DFT results

According to LDA, the (010) surface of Cu2SiS3 (Fdd2) (11.0 Å film) (remark: doubtful: the result may owe much to the strain of another method's geometry) has an electron affinity of 4.23 eV.

According to TASK, a (100) slab of SrAl2Te4 (#125) (12.3 Å thin film) has an electron affinity of 2.75 eV.

At the r2SCAN level, a (010) slab of AgInSTe (#9) (8.6 Å thin film) shows an electron affinity of 4.22 eV.

At the PBEsol level, a (0001) slab of hexagonal LaH3O3 (#176) (3.8 Å thin film) shows an electron affinity of 1.56 eV.

At the r2SCAN level, a (110) slab of SiGe (#69) (12.7-Å-thick slab passivated with hydrogen) shows an electron affinity of 3.68 eV.

At the HSE06 level, a (010) slab of Mg2ZrO4 (#12) (8.3 Å thin film) shows an electron affinity of 1.94 eV.

At the PBEsol level, the (11-20) surface of CdZn3S4 (R3m) (7.7 Å film) shows an electron affinity of 3.85 eV.

According to HSE06, the (11-20) surface of Sr2PtNiO6 (R-3) (5.6 Å film) has an electron affinity of 4.82 eV.

At the PBEsol level, a (010) slab of Bi2Se2Te (#71) (8.7 Å thin film) shows an electron affinity of 4.96 eV.

According to HSE06, the (110) surface of La2Si2O7 (C2/m) (11.4 Å film) has an electron affinity of 1.04 eV.

At the r2SCAN level, a (001) slab of TlCdBr3 (#62) (22.8 Å thin film) shows an electron affinity of 3.21 eV.

According to WC, the (100) surface of RbLiCl2 (P4/nmm) (9.4 Å film) has an electron affinity of 1.58 eV.

According to HSE06, a (001) slab of pyrite-type GeN2 (9.4 Å thin film) has an electron affinity of 3.14 eV.

At the HSE03 level, a (010) slab of TiSi2C3 (#44) (9.6 Å thin film) shows an electron affinity of 5.16 eV.

According to TASK, a (111) slab of Rb2PoBr6 (#225) (12.5 Å thin film) has an electron affinity of 3.14 eV.

According to HISS+SOC, the (001) surface of Pb2HgS3 (C2/m) (12.0 Å film) has an electron affinity of 3.47 eV.